According to LDA, rubidium hexafluoroantimonate (R3̄) has a calculated minimum direct band gap of 4.993 eV.